Calculated properties

Task: estimate the LAK ΔSCF on r2SCAN geometries result for an O atom (neighbours Ga at 1.87 Å (which has 4 O), Ga at 1.88 Å (4 O), In at 2.13 Å (4 O)) in a-InGaZnO₄ (cooling rate 270 K/ps) (undefected host, quenched structure no. 1) (remark: not checked against measurements; a learned potential made the glass).
Answer: O 1s XPS binding energy shift vs. the mean over O atoms in the defect-free film 0.81 eV